zinc-blende GaBi (F-43m)
functional: r²SCAN+SOC
density of states within about 0.4 eV of the Fermi energy: 0.107 states/eV per atom

Sn5C3 (P-43m)
functional: optB86b-vdW
density of states within about 0.4 eV of the Fermi energy: 0.286 states/eV per atom

TaW2MoN4 (P3m1), neutral Mo-on-W antisite (site 1 of 2), 32-atom cell
functional: DFT (PBE)
density of states within about 0.4 eV of the Fermi energy: 0.358 states/eV per atom

Pt2GeSi (Pmc2_1, No. 26), Sb substituting for Si, under +1% of biaxial strain in the (001) plane (on the ordered crystal's own axes), 25% Sb
functional: MS2
density of states within about 0.4 eV of the Fermi energy: 0.287 states/eV per atom

WZrS4 (Pc, No. 7), Sb substituting for S (next to 5 S, 2 W and 2 Zr), 12.5% Sb
functional: SCAN
density of states within about 0.4 eV of the Fermi energy: 0.451 states/eV per atom

Sn2SSeTe2 (P3m1), Bi substituting for Te (site 2 of 2), 25% Bi
functional: LDA (VWN)
density of states within about 0.4 eV of the Fermi energy: 0.421 states/eV per atom

Nb5TaN6 (P-6m2, No. 187)
functional: WC
density of states within about 0.4 eV of the Fermi energy: 0.147 states/eV per atom

PtCoGeSi (Pm, No. 6), Ga substituting for Si (site 1 of 2), 12.5% Ga
functional: DFT (PBE)
density of states within about 0.4 eV of the Fermi energy: 0.348 states/eV per atom

A15 GaMo3 (Pm-3n, No. 223)
functional: PW91
density of states within about 0.4 eV of the Fermi energy: 0.447 states/eV per atom

LiNb (Pm-3m, No. 221)
functional: DFT (PBE)
density of states within about 0.4 eV of the Fermi energy: 0.670 states/eV per atom

Pt8GeSi7 (Pm), As substituting for Si (site 2 of 7), 14.3% As
functional: r2SCAN meta-GGA
density of states within about 0.4 eV of the Fermi energy: 0.262 states/eV per atom

Pd12Hf3Th (P-3m1, No. 164)
functional: DFT (PBEsol)
density of states within about 0.4 eV of the Fermi energy: 0.181 states/eV per atom
ThPd3–HfPd3 mixing energy (P63/mmc endmembers as reference): 20.53 meV atom⁻¹

Nb2Ti2HfC2N3 (Imm2, No. 44)
functional: DFT (PBE)
density of states within about 0.4 eV of the Fermi energy: 0.395 states/eV per atom

TaSi5C6 (P3m1, No. 156), B substituting for C (site 3 of 6), 1 in 24
functional: GFN1-xTB (tight binding)
density of states within about 0.4 eV of the Fermi energy: 0.271 states/eV per atom

B3N2P (P3m1, No. 156), Ge substituting for P, 1 in 4
functional: GFN1-xTB (tight binding)
density of states within about 0.4 eV of the Fermi energy: 0.049 states/eV per atom

Pt2Co3Mn3 (P4mm, No. 99)
functional: DFT-LDA
remark: not the ground state
density of states within about 0.4 eV of the Fermi energy: 1.473 states/eV per atom
spin polarization near the Fermi level: -13.03 %
maximum site-projected spin moment: 3.124 μ_B